DFT results

hexagonal As4Mo3Ta (No. 187) | MS2 | computed band gap Eg 0.00 eV
orthorhombic BaO6Pb2Sr (No. 51), Pmma ordering, 67% unlike pairs | mBJ | computed band gap Eg 0.52 eV
orthorhombic ordered AlP0.25As0.75 (No. 38) | DFT (PBEsol) | computed band gap Eg 1.18 eV
TaNb5C6 (P-6), on the lattice of TaNb5N6 | DFT (r2SCAN) | computed band gap Eg 0.00 eV
trigonal AgLaOSe (No. 156) | r²SCAN+D3(BJ)-ATM | computed band gap Eg 0.30 eV
trigonal ordered WS0.5Se1.5 (No. 156) | GFN1-xTB (tight binding) | computed band gap Eg 1.40 eV
tetragonal NbO5Ta (No. 107) | DFT (PBE) | computed band gap Eg 1.32 eV
trigonal As3Ga4In2N3 (No. 156) | LAK | computed band gap Eg 0.00 eV
orthorhombic AlBiGaInSb4 (No. 39), biaxially strained by -3% in the (100) plane | DFT (r2SCAN) | computed band gap Eg 0.00 eV
orthorhombic GeSiSn (No. 25), -1.5% [001] uniaxial strain | SCAN | computed band gap Eg 0.00 eV
trigonal ordered In0.5Ga0.5Se (No. 156), +3% [11-20] uniaxial strain, lateral dimensions fixed | HSE06@PBE | computed band gap Eg 0.70 eV
orthorhombic O3PbTi (No. 38), constrained to the PbZrO3 lattice | DFT (PBE) | computed band gap Eg 2.45 eV